First-principles data

Ti2CoNiSi2 [R3m] (+1% biaxial strain in the (0001) plane) was studied in r2SCAN, where its lattice constant a equals 3.892 Å, its lattice constant c equals 20.07 Å, its density equals 5.101 g/cm³, its mean distance to the nearest neighbour equals 2.352 Å, its shortest distance from Ni to its first shell of neighbours equals 2.351 Å and its longest distance from Ni to its first shell of neighbours equals 2.400 Å.
Zn6SSe2Te3 [Pm] (+1.5% (001) biaxial strain) was studied in PBEsol, where its lattice constant a equals 7.212 Å, its lattice constant b equals 4.177 Å, its lattice constant c equals 9.947 Å, its density equals 5.348 g/cm³, its mean distance to the nearest neighbour equals 2.464 Å and its shortest distance from Te to its first shell of neighbours equals 2.593 Å.
La2Cr2C3 [C2/m] was studied in r2SCAN, where its lattice constant a equals 10.37 Å, its lattice constant b equals 3.595 Å, its lattice constant c equals 5.900 Å, its density equals 6.521 g/cm³, its mean distance to the nearest neighbour equals 2.114 Å and its β of the conventional cell equals 104.6 °.
C8H6F3NO [P-1] (at 1.5 GPa) was studied in r2SCAN+D3(BJ), where its lattice constant a equals 4.851 Å, its density equals 1.879 g/cm³, its mean distance to the nearest neighbour equals 1.176 Å, its shortest distance from F to its first shell of neighbours equals 1.343 Å and its longest distance from F to its first shell of neighbours equals 1.355 Å.